According to r2SCAN on r2SCAN+rVV10 geometries, a surface Ir atom (bonded to 9 Ir, and to F of the adsorbate; 1.2 Å below the adsorbate-free surface's top heavy atom) beside intact adsorbed ClF3 on Ir(111)-(2×2) with 0.25 ML of O in fcc sites (θ = 0.98 nm⁻²) (remark: partly dissociated, with a bond stretched by over 18%; at best metastable, as a reacted form is lower) has a Bader charge of Ir (ground state) of 0.22 e and a Bader charge of Ir (with the core hole, counting its charge) of 0.05 e.